Computed values

| Crystal | Space group | Theory | Formation energy from the elements [eV per atom] |
|---|---|---|---|
| PbHf(BO3)2 | P2_1, monoclinic | r²SCAN | -2.7 |